First-principles data

Crystal  Symmetry  System  Theory  Remark  Result
rutile TiO2  P42/mnm  Cr on Ti's site  DD-RSH-CAM  -  nearest-neighbor Cr-O distance (charge state +2) 1.61 angstrom; displacement of Cr from the lattice site in charge state +2 0.29 angstrom; nearest-neighbor Cr-O distance (charge state +1) 1.60 angstrom; displacement of Cr from the lattice site in charge state +1 0.25 angstrom; nearest-neighbor Cr-O distance (charge state 0) 1.88 angstrom; displacement of Cr from the lattice site in charge state 0 0.01 angstrom
InGaZnO4  P2/m  interstitial O, with its cations ordered, net spin 1 μB at charge +1 and 0 μB at charge 0  HSE06  such barriers missed their lab check, and real ones can be far lower  classical barrier to electron trapping by the defect in charge state +1, from configuration-coordinate curves 0.09 eV
Mo(CH3)_ads → Mo_ads + CH3_ads on molybdenum (110)  -  -  rev-vdW-DF2  -  length of the breaking Mo-C bond in the transition state 2.57 angstrom; TS imaginary mode frequency with a frozen slab (absolute value) 53 cm-1; net Bader charge of the adsorbate at the transition state -0.38 e; ZPE correction to the forward barrier 0.00 eV
Rh adatom on Rh-terminated Pnma Rh2Si(100)  -  ideal cut, lowest-energy termination  r2SCAN  this method missed its lab check on pure metals' adatoms; a lower path may exist  migration energy E_m for motion across [010] 1.53 eV; activation energy Q for diffusion transverse to [010], formation plus migration, at exact stoichiometry and 300 °C 2.02 eV
reaction Ru(CH3C(CH2)C(CH2)CH2)(CO)3* → Ru(CO)3* + CH3C(CH2)C(CH2)CH2* on Ru/Si-terminated CsCl-type RuSi(110)  -  -  RPBE//rev-vdW-DF2  this method puts whole depositions too far uphill  surface reaction energy ΔE, each adsorbate in its own cell -0.38 eV
beta-Ga2O3  C2/m  vacancy of O, on the O site with 4 Ga neighbours at a mean 2.01 Å, net spin 0 μB at charge +2 and 1 μB at charge +1, in a metastable form at charge +1  HSE06  one charge is never the lowest (negative U); from an extrapolated curve; such barriers missed their lab check, and real ones can be far lower  classical barrier to electron trapping by the defect in charge state +2, from configuration-coordinate curves 0.09 eV; Marcus-theory energy barrier to electron capture, initial charge +2 0.11 eV
a 5-atom W cluster on Cu(111)  -  lowest form found, unreacted with the surface  r2SCAN+rVV10  this method missed its lab check  binding energy per atom relative to isolated adatoms (positive = bound) 2.56 eV; E_form per atom (vs. bulk metal) 2.65 eV; average binding energy per atom of the supported cluster, free-atom reference (positive = bound) 5.70 eV; splitting energy into 3-atom + 2-atom adsorbed clusters 3.13 eV
t-hafnia  -  niobium-for-hafnium substitution (NbHf)  DD-RSH-CAM  this method missed its lab check on levels  free-to-bound emission linewidth at 300 K (hole capture in charge state 0) 0.74 eV
an adatom of Ni on free-standing monolayer h-BN  -  -  HSE06  such sites, shapes and spins missed their lab check  net magnetic moment from spin at q = -1 1 μ_B; Ni–B bond length to the nearest neighbor (q = -1) 2.15 angstrom; Bader charge on Ni (q = -1) -0.45 e
gaseous GaCl2(OH)  -  name: dichloro(hydroxo)gallium  ωB97M-V without VV10//ωB97X-D3(BJ)  -  permanent dipole moment (PDM) 1.35 D
Sn2Sc  I41/amd  r2SCAN structure  r2SCAN with spin–orbit coupling  -  ballistic conductance per unit area across the (001) plane 0.265 ×10¹⁵ S/m²; ballistic conductance per unit area across the (100) plane 0.516 ×10¹⁵ S/m²; ballistic conductance per unit area across the (110) plane 0.495 ×10¹⁵ S/m²; ballistic conductance per unit area across the (101) plane 0.513 ×10¹⁵ S/m²; ballistic conductance per unit area across the (111) plane 0.494 ×10¹⁵ S/m²
first transition state in the aqueous cleavage of the Al-O bond of [Al(OH)3-OSi(OH)3]⁻ (a cluster model of a silicate of Al) by H3PO4  -  3 further explicit waters, etchant at 1 mol/L, a path on which the metal first binds the new group; at this point: Al-O forms  B3LYP-D4/C-PCM  -  d(Al–O) for the bond to the leaving group 1.741 angstrom; absolute value of the imaginary frequency 86 cm-1; incipient Al–O bond length 2.659 angstrom; angle θ between the incipient bond and the bond to the leaving group (LG) 81 °
In2O3(111) (bixbyite phase, hydroxylated, 3.4 μ-OH/nm²) + 3.4 adsorbed HF/nm²  -  1.78 nm² cell  HSE06//r2SCAN+rVV10  a rebuilt layer, which a real surface needn't reach  energy of the highest occupied electronic state in the slab's upper half, with the vacuum level at zero -8.12 eV; conduction band minimum of the slab's upper half relative to vacuum -5.18 eV
non-crystalline In–Ga–Zn oxide with [In]:[Ga]:[Zn] = 3:1:2  -  Ga atom (neighbours O at 1.80, 1.81 and 1.84 Å; nearest metal Zn at 3.02 Å; 2.02 Å from the defect) at an O vacancy (charge +1; the missing O was bonded to 1 In, 1 Ga and 2 Zn; nearest metals Ga at 2.0 Å, Zn at 2.1 Å, Zn at 2.3 Å, In at 2.6 Å and Ga at 3.3 Å)  r2SCAN  not checked against measurements; a learned potential made the glass; this method's Ga and In couplings were 30 to 70% too small in two measured radicals; the isotropic part lacks core polarization; this form is never the stable one in HSE06  a_iso for ⁶⁹Ga 542 MHz; principal hyperfine parameter A_ii(⁶⁹Ga), smallest by absolute value 507 MHz; intermediate-magnitude principal value of the ⁶⁹Ga hyperfine tensor 508 MHz; ⁶⁹Ga hyperfine coupling A_zz (largest-magnitude principal value) 610 MHz
adsorbed Ru monomer on Co(0001) with a quarter monolayer of Ru alloyed into the top layer  -  -  RPBE  not checked against measurements; the added element's arrangement is assumed  adatom migration barrier for hopping in the most favorable direction 0.374 eV
a-Si3N4 surface model with 4.3 NH2 sites and 4.3 NH sites per nm²  -  etch step (*N)3SiF + HF(g) → (*N)2SiF2 + *NH (HF breaking the Si-N back bond), at the Si that starts bonded to F at 1.60, N at 1.73, N at 1.76 and N at 1.78 Å, whose 1.78 Å bond breaks, 1.16 nm² cell  r2SCAN+rVV10  this method missed its lab check on barriers; its edge-sharing tetrahedra may be unusually reactive; one patch of a glass that a learned potential made; one site of one small amorphous model; the surface is metastable, as it has a lower form  ΔE‡ relative to the adsorbed reactants 1.18 eV; barrier height relative to the separated reactants 0.38 eV; reverse activation energy 2.46 eV
gaseous InCpMe  -  name: (cyclopentadienyl)(methyl)indium  ωB97X-D3(BJ)  -  In Hirshfeld charge 0.35 e; Cp ligand charge (Hirshfeld) -0.22 e; Hirshfeld charge on the CH₃ ligand -0.13 e; Hirshfeld spin population on the In atom 0.52; Hirshfeld spin on Cp 0.16; Hirshfeld spin population on CH₃ 0.32
F(ads) on Ir(111) predosed with I to 2.9 atoms per nm²  -  1.03 nm² cell  rev-vdW-DF2  this method missed its lab check on clean surfaces  adsorption energy (negative values indicate binding) -3.89 eV; change in E_ads with respect to the pristine surface (positive = less strongly bound) -0.25 eV
the aqueous cleavage of the Sc-O bond of ScF2(H2O)-OSc(OH)2(H2O) (a cluster model of Sc2O3) by HF  -  3 further explicit waters, etchant at 1 mol/L, a path on which the metal first binds the new group  ωB97M-V/C-PCM//B3LYP-D4  this method missed its lab check; includes the metal's uptake of water; the metal may hold too few waters; forms with a further bridge, which can be much lower, were left out  complexation free energy at 25 °C (reactant complex minus separated reactants) -84.6 kJ/mol; Gibbs energy of activation Δ‡G for TS1 measured from the isolated reactants (formation of the Sc-F bond, 25 °C) -74.0 kJ/mol; Gibbs energy with respect to the infinitely separated reactants of the intermediate with the bond intact and a new group other than water coordinated to the metal at 25 °C -149.6 kJ/mol; Gibbs free energy of the product complex relative to the separated reactants at 25 °C -85.6 kJ/mol
(10-10) surface of AlN with one NH2 group bound to each outermost aluminum atom and one hydrogen atom to each outermost nitrogen atom  -  surface N atom (bonded to 2 H and Al, and to Hf of the adsorbate; donating an H bond to N; 0.1 Å above the adsorbate-free surface's top heavy atom) beside the adsorbed product of the step N-H* + Hf(NEtMe)4 → N-Hf(NEtMe)3* + HNEtMe, coverage 1.08 per nm²  r2SCAN on r2SCAN+rVV10 geometries  the product may have lower forms  Bader effective charge of nitrogen in the ground state -1.59 e; Bader charge of N with the core hole (hole charge included) -1.44 e
aluminum (Al)  Fm-3m  interstitial-interstitial B–O complex, 108-site supercell, 3.22 Å apart, sharing 1 host neighbour, B beside 6 Al, O beside 4 Al  PBEsol on rescaled r2SCAN geometries  not checked against measurements; takes r2SCAN's k-mesh correction, which is too large for this functional  binding energy E_b (positive values indicate an attractive interaction) 0.148 eV
non-crystalline In–Ga–Zn oxide with [In]:[Ga]:[Zn] = 10:1:1  -  O atom (bonded to 3 In and 1 Ga; 3.49 Å from the defect) at interstitial H (charge -1; as a hydroxyl; nearest metals In at 2.6 Å, Ga at 2.6 Å, Ga at 2.8 Å, In at 2.8 Å and In at 3.1 Å)  r2SCAN  not checked against measurements; a learned potential made the glass; it may ionize in a larger cell; metals trap two of the electrons, and in HSE06 such forms are almost never as stable as charge +1; includes a lasting rearrangement of the glass; without the cell's charged background, about 0.2 eV higher per unit of positive charge; with the core hole its sign may differ  O 1s BE shift (initial state only) vs. mean O BE of the defect-free film 0.16 eV; ΔE_B(O 1s, initial state) with respect to the same site in the defect-free cell -0.01 eV
amorphous SiO2 with 4.1 OH per nm²  -  etch step (*O)3SiF + HF(g) → (*O)2SiF2 + *OH (HF breaking the Si-O back bond), at a site where one Si atom starts bonded to F at 1.59, O at 1.60, O at 1.63, O at 1.63 Å, 1.45 nm² cell  rev-vdW-DF2//r2SCAN+rVV10  r2SCAN+rVV10 missed its lab check on barriers; one patch of a glass that a learned potential made; one site of one small amorphous model; the reference surface relaxed to a lower form; the surface is metastable, as it has a lower form  intrinsic barrier from the adsorbed state 1.16 eV; TS energy relative to separated reactants 0.60 eV; reverse activation energy 1.62 eV
AlH(N(CH3)3) adsorbed on the Pt(111) surface  -  -  r2SCAN+rVV10//rev-vdW-DF2  the same calculation in rev-vdW-DF2 missed its lab check; a pose with a barely broken bond is lower; some starts fell apart, so it may be short-lived  E_form using solid Al and CH4, NH3 and H2 gases as references -0.69 eV